Simulation summary

## Al(CH3)2Cl2 on the θ-CuAl2(101) surface terminated by Al and Cu
r2SCAN+rVV10//rev-vdW-DF2 results
remark: the same calculation in rev-vdW-DF2 missed its lab check
formation energy (against Al(s), CH4(g), HCl(g) and H2(g)): -2.45 eV

## dissociation of adsorbed N2O into adsorbed NO and N on C2H5-precovered Ru(0001) (4.9 C2H5 per nm²), A = 1.02 nm²
r2SCAN+rVV10//rev-vdW-DF2 results
remark: not checked against measurements; the layer has a lower arrangement that the search missed; the search may have missed a lower arrangement of the layer
reaction energy (each species adsorbed separately): -2.26 eV

## interstitial Ga near the interface of amorphous SiO2 on amorphous InGaZnO4 (model 2), 2.3 Å into the amorphous SiO2 from interface 2, bonded to 5 O at charge +3, bonded to 1 O at charge +1
hybrid DFT (HSE06) results
remark: one site in one model; its depth differs with its charge
net spin moment (charge state +2): 1 μB
length of the Ga atom's shortest bond, to O (charge state +2): 1.961 Å
intrinsic atomic orbital (IAO) charge of the Ga atom (charge state +2): 0.80 e
largest Hirshfeld spin of one atom, on Ga (charge state +2): 0.55 μB

## amorphous In-Ga-Zn-O (In:Ga:Zn = 3:2:1), O atom (bonded to 2 In and 1 Ga; 2.48 Å from the defect) at interstitial H (charge +1; as a hydroxyl; nearest metals Ga at 2.5 Å, In at 2.6 Å, In at 2.8 Å, In at 3.1 Å and In at 3.3 Å)
DFT (r2SCAN) results
remark: not checked against measurements; a learned potential made the glass; without the cell's charged background, about 0.2 eV higher per unit of positive charge; with the core hole its sign may differ
initial-state O 1s binding-energy shift (relative to its element's mean in the defect-free film): 0.21 eV
initial-state O 1s binding-energy shift (relative to the same atom without the defect): 0.17 eV

## N diffusion along the Σ7 (321)[-111] symmetric tilt grain boundary in bcc Mo
DFT (PBEsol) results
remark: the same calculation in r2SCAN missed its lab check
activation energy including any defect formation (along [-111]): 0.44 eV
activation energy including any defect formation (along [1-45]): 2.25 eV
activation energy in the easiest direction minus the bulk's: -0.35 eV
activation energy in the easiest direction minus the bulk's, plus the segregation energy: -2.07 eV

## amorphous In-Ga-Zn-O (In:Ga:Zn = 1:1:4), Ga atom (bonded to 4 O; 3.65 Å from the defect) at an O vacancy holding one H (charge -1; as H on metal; the missing O was bonded to 1 In and 3 Zn; nearest metals Zn at 1.7 Å, Zn at 1.9 Å, Zn at 2.0 Å, In at 2.4 Å and Zn at 3.6 Å)
DFT (r2SCAN) results
remark: not checked against measurements; a learned potential made the glass; it may ionize in a larger cell; metals trap two of the electrons, and in HSE06 such forms are almost never as stable as charge +1; includes a lasting rearrangement of the glass; without the cell's charged background, about 0.2 eV higher per unit of positive charge; with the core hole its sign may differ
initial-state Ga 1s binding-energy shift (relative to its element's mean in the defect-free film): -0.54 eV
initial-state Ga 1s binding-energy shift (relative to the same atom without the defect): -0.41 eV

## the gas-phase ligand exchange NbH3Cp2 + AlCl3 → NbH3CpCl + AlCpCl2
PW6B95-D3(BJ)//ωB97X-D3(BJ) results
remark: not checked against measurements
reaction enthalpy at 298 K: 129.6 kJ/mol

## amorphous In-Ga-Zn oxide (In:Ga:Zn = 2:3:1), Ga atom (bonded to 5 O; to 4 O without the defect; 3.64 Å from the defect) at an O vacancy holding one H (charge +1; as H on metal; the missing O was bonded to 2 In, 1 Ga and 1 Zn; nearest metals Ga at 2.1 Å, In at 2.2 Å, Zn at 2.3 Å, In at 2.9 Å and Ga at 3.5 Å)
DFT (r2SCAN) results
remark: such values missed their lab check; a learned potential made the glass; the sign means little, as η is near 1
quadrupole coupling C_Q of ⁷¹Ga: 10.3 MHz
field-gradient asymmetry η: 0.96

## gaseous IrCp(CO)(NCMe), name: (acetonitrile)(carbonyl)(cyclopentadienyl)iridium
binary-encounter-Bethe (BEB) theory on G0W0 levels//ωB97X-D3(BJ) results
remark: not checked against measurements
peak total electron-impact ionization cross section: 29.0 Å²
electron energy at the peak of the ionization cross section: 74 eV

## hydrogen adatom on Al-terminated RuAl(100) bearing 13.6 preadsorbed hydrogen atoms per square nanometre, A = 1.61 nm²
rev-vdW-DF2 results
shortest bond from adsorbate H to surface Al: 1.59 Å

## titanium-doped P6₃mc ZnO with 1.39% substitution on the zinc sublattice (5.9×10²⁰ dopant atoms/cm³), non-SOC calculation, ordered array of neutral impurities, host at its undoped r2SCAN lattice constants
LAK on r2SCAN geometries results
remark: not checked against measurements
shift on doping of the lowest level into which the valence band edge splits: -0.307 eV
spectral weight of the lowest level into which the valence band edge splits: 18 %
shift on doping of the second-lowest level into which the valence band edge splits: 0.059 eV
spectral weight of the second-lowest level into which the valence band edge splits: 73 %

## post-reaction complex of the gas-phase protolysis CuCl + HBr → CuBr + HCl, spin multiplicity 1
ωB97X-D3(BJ) results
H-Cl distance (bond that the reaction forms): 1.29 Å
H-Cl Mayer bond order (bond that the reaction forms): 0.95

## GaSb (gallium antimonide) (F-43m, #216), constant hydrostatic P = −2 GPa, tension ∥ [100], other σ_ij relaxed, σ and ε referenced to the state under P alone
DFT (r2SCAN) results
transverse strain (perpendicular to the load and to [010], at 1% tensile strain): -0.2 %
transverse strain (perpendicular to the load and to [010], at 2.5% tensile strain): -0.6 %
transverse strain (perpendicular to the load and to [010], at 5% tensile strain): -1.2 %
transverse strain (perpendicular to the load and to [010], at 7.5% tensile strain): -1.6 %
transverse strain (perpendicular to the load and to [010], at 10% tensile strain): -2.0 %
transverse strain (perpendicular to the load and to [010], at 12.5% tensile strain): -2.3 %

## AlAs (aluminum arsenide) (F-43m, #216), recoil event initiated on the aluminum sublattice, PKA bonded to 4 As, 144-atom supercell, 0 K, recoil along [-1 1 0.2], 43° from the direction to a bonded neighbor, impact parameter 0.6 Å relative to the Al atom 4.0 Å ahead
r2SCAN molecular dynamics results
greatest kinetic energy of any other atom (after a recoil of 6.91 eV): 1.3 eV
greatest kinetic energy of any other atom (after a recoil of 8.29 eV): 1.2 eV
greatest kinetic energy of any other atom (after a recoil of 9.95 eV): 2.3 eV
greatest kinetic energy of any other atom (after a recoil of 10.9 eV): 1.1 eV
greatest kinetic energy of any other atom (after a recoil of 11.9 eV): 1.1 eV

## hydroxylated alpha-Al2O3(0001) with 5.1 singly coordinated (terminal) OH and 5.1 bridging OH per nm², reaction O-H* + SiH(NMe2)3 → O-SiH(NMe2)2* + HNMe2 (first ligand exchange), surface supercell of 1.37 nm²
r2SCAN+rVV10 results
zero-point correction to the activation barrier (from the adsorbed state): -0.09 eV
zero-point correction to the transition-state energy (relative to the separated reactants): -0.06 eV
zero-point correction to the adsorption energy before reaction: 0.03 eV
zero-point correction to the reaction energy (from the separated reactants to the separated products): 0.01 eV

## amorphous ternary oxide containing gallium and zinc in a mole ratio of 1 to 5, Ga atom (neighbours O at 1.83, 1.85 and 1.86 Å; nearest metal Zn at 2.70 Å; 1.56 Å from the defect) with the most spin in its sphere at an O vacancy with one H 3.4 Å away (charge 0; as H on metal; the missing O was bonded to 1 Ga and 3 Zn; the metals nearest to the vacant site are Ga at 1.6 Å, Zn at 1.9 Å, Zn at 2.4 Å, Zn at 2.5 Å and Zn at 3.3 Å)
HSE06 on r2SCAN geometries results
remark: not checked against measurements; a learned potential made the glass; the structure isn't a minimum in HSE06; this method's Ga and In couplings were 30 to 70% too small in two measured radicals; the isotropic part lacks core polarization; this form is never the stable one in HSE06
isotropic ⁶⁹Ga hyperfine coupling: 1296 MHz
principal ⁶⁹Ga hyperfine value (smallest in size): 1218 MHz
principal ⁶⁹Ga hyperfine value (middle in size): 1223 MHz
principal ⁶⁹Ga hyperfine value (largest in size): 1446 MHz

## amorphous In-Ga-Zn-O (In:Ga:Zn = 1:3:6), O atom (bonded to 2 In and 2 Zn; 3.59 Å from the defect) at interstitial H (charge -1; as H on metal; nearest metals Zn at 1.6 Å, In at 2.2 Å, Zn at 2.6 Å, Ga at 2.7 Å and Ga at 3.1 Å)
DFT (r2SCAN) results
remark: such values missed their lab check; a learned potential made the glass; usually not the lowest form at this charge; includes a lasting rearrangement of the glass
quadrupole coupling C_Q of ¹⁷O: -3.27 MHz
field-gradient asymmetry η: 0.32

## a single Cr adatom on bare GaN(10-10)
DFT (PBEsol) results
remark: the same calculation in r2SCAN+rVV10 missed its lab check on barriers; the adatom is metastable, as it's lower once it enters or rearranges the surface; assumes that the spin changes freely along the path
hopping diffusion barrier in the easiest direction: 0.358 eV
hopping diffusion barrier in the second easiest direction: 1.369 eV

## stibnite Sb2S3 (Pnma), Re on Sb's site, on the 4c site with 6 S neighbours at a mean 2.84 Å
DD-RSH-CAM results
remark: this charge state isn't settled
distance from the Re atom to its nearest neighbour, S (charge -1): 2.36 Å
displacement of the Re atom from the lattice site (charge -1): 0.11 Å
distance from the Re atom to its nearest neighbour, S (charge -2): 2.36 Å
displacement of the Re atom from the lattice site (charge -2): 0.12 Å
distance from the Re atom to its nearest neighbour, S (charge -3): 2.34 Å
displacement of the Re atom from the lattice site (charge -3): 0.11 Å

## F_O defect in a-In-Zn-O (In/Zn = 2/1), O site originally coordinated by three In at 2.11, 2.14 and 2.16 Å and one Zn at 2.39 Å
HSE06 (relaxed in HSE06) results
remark: a learned potential made the glass; not checked against measurements; one site in one model
Fermi level, counted upwards from the conduction band minimum, at which the ion takes two electrons and parts into a neutral O vacancy and a distant ion (charge +1): 1.31 eV

## subsurface interstitial N under the ferromagnetic Ni(111) surface, 2.1 nitrogen atoms per nm², in the most stable of the sites lying up to 2.15 Å under the surface
r2SCAN+rVV10 on rescaled rev-vdW-DF2 geometries results
remark: the same calculation in rev-vdW-DF2 missed its lab check on pure metals
absorption energy (N taken from gaseous NH3 minus 3/2 H2, negative if exothermic): 1.56 eV
energy relative to N on the surface: 0.76 eV

## silicon (100) surface in the 2×1 reconstruction with one fluorine atom bonded to each dimer atom, C atom (bonded to H, 2 C and Zr; one of 5 alike) of intact adsorbed ZrCp(NMe2)3, coverage 0.85 × 10¹⁴ cm⁻²
r2SCAN ΔSCF on r2SCAN+rVV10 geometries results
remark: its lab check passed, but had no case like this; at best metastable, as a reacted form is lower
core-level C 1s binding energy (from the vacuum level of the adsorbate-free surface, calibrated to one measured line): 290.71 eV

## GaP (gallium phosphide), nitrogen-hydrogen pair (N(P)–H(i)), charge 0, C3v symmetry, local vibrational mode: the 3rd highest of 4, 2-fold degenerate
DFT (r2SCAN) results
share of the mode's kinetic energy (on the defect's N): 0.86
share of the mode's kinetic energy (on the defect's H): 0.04
share of the mode's kinetic energy (on a Ga 2.04 Å from the defect's N, the highest in share of 3 such): 0.02
share of the mode's kinetic energy (on a Ga 2.04 Å from the defect's N, the 2nd highest in share of 3 such): 0.02
share of the mode's kinetic energy (on a Ga 2.04 Å from the defect's N, the 3rd highest in share of 3 such): 0.02

## amorphous ternary oxide containing indium and zinc in a mole ratio of 1 to 5, O atom (bonded to 4 Zn; 3.44 Å from the defect) at interstitial H (charge +1; as a hydroxyl; nearest metals Zn at 2.2 Å, Zn at 2.4 Å, Zn at 2.4 Å, Zn at 2.7 Å and In at 2.7 Å)
HSE06 on r2SCAN geometries results
remark: such values missed their lab check; a learned potential made the glass; includes a lasting rearrangement of the glass
quadrupole coupling C_Q of ¹⁷O: -2.98 MHz